First-principles data

When NdGaO3 (Pnma) is calculated with r2SCAN+rVV10 with PBEsol's Born charges and ε∞, the static dielectric constant κ (at 0 K) is 20.
When orthorhombic LaInO3 is calculated with PBEsol, the static dielectric constant κ (at 0 K) is 26.
We ran r2SCAN+rVV10 with PBEsol's Born charges and ε∞ on orthorhombic perovskite YScO3 and found that its static dielectric constant κ (at 0 K) is 26.
When CaGeO3 perovskite (Pnma) is calculated with LDA, the static dielectric constant κ (at 0 K) is 18.